First-principles data

Task: estimate the transition-state theory on HSE06-D3(BJ)//r²SCAN+rVV10 with a CCSD(T) cluster correction result for the reaction Si-H* + AlMe3 → Si-AlMe2* + CH4 (ligand exchange on a hydrogen-ended surface) on hydrogen-terminated Si(111) surface with one H atom bonded to each topmost Si (computational cell spanning 1.15 nm^2) (remark: not checked against measurements).
Answer: log10 of the rate constant (s⁻¹) for reaction from the adsorbed state at 300 °C 0.3 and log10 of the rate constant (s⁻¹) for reaction from the adsorbed state at 400 °C 2.0

Task: estimate the transition-state theory on ωB97M-V//r²SCAN+rVV10 result for the reaction O-Hf(C5H5)(NMe2)2* + H2O2 → O-Hf(C5H5)(NMe2)(OOH)* + HNMe2 (co-reactant's ligand exchange; following O-H* + HfCp(NMe2)3 → O-Hf(C5H5)(NMe2)2* + HNMe2; the grafted Hf is bonded to one O of the surface) on α-cristobalite SiO2(101) with 4.9 single silanols per nm² (1.63 nm² cell) (remark: r2SCAN+rVV10 missed its lab check on barriers; a barrierless path may exist).
Answer: log10 of the rate constant in s⁻¹ from the adsorbed state at 400 °C 10.2